We ran RPBE on Cu replacing Al at the Σ11(113)[1-10] symmetric tilt GB of L1_2-Al$_{3}$Sc (areal solute density 1/1.11 nm⁻²) (remark: not checked against measurements) and found that its Rice-Wang ΔW$_{sep}$ per solute, most favorable free-surface site on either side of the fracture (< 0 embrittling) is -0.08 eV.